We ran PET-MAD-S 1.6 (machine-learned potential) on Ag₄InLa₂Mg (space group P4/mmm) and found that its mixing energy relative to LaAg₂In and LaAg₂Mg in the Fm-3m structure is -0.126 meV atom⁻¹.